DFT results

At the HSE06 level, substitutional yttrium on the antimony site in BiSbTe$_3$ (No. 10) (chemically ordered alloy) shows a shortest Y–Te separation, defect charge 0 of 3.08 Å and an Y displacement from the ideal lattice site, charge state 0 of 0.12 Å.